First-principles data

r²SCAN gives an ordinary Si–Si bond with additional S in the vicinity of the interface of SiO2 with (001) silicon (model 3) (in the silicon, 1.6 Å away from interface 1) (remark: one site in one model; shallow levels aren't counted) a stable charge state throughout the Si band gap of 0.00 e.